MgCu4P2 (magnesium copper phosphide) (space group R-3m, #166); PBEsol; density of states within about 0.2 eV of the Fermi level 0.156 states/eV per atom
Pd2Pt2Al intermetallic (space group I4/mmm, #139); WC+SOC; density of states within about 0.2 eV of the Fermi level 0.796 states/eV per atom